1. α-cristobalite SiO2(101) with 4.9 single silanols per nm², band of the Si-O stretch of OH bonded to Hf and Si (one mode per cell) at the reacting site after the step O-HfI3* + H → O-HfI2* + HI (earlier: HfI4 binds at O-H and loses I as HI), 1.6 nm² cell: rev-vdW-DF2 (remark: the product may have lower forms) mean length of the stretching bonds 1.697 Å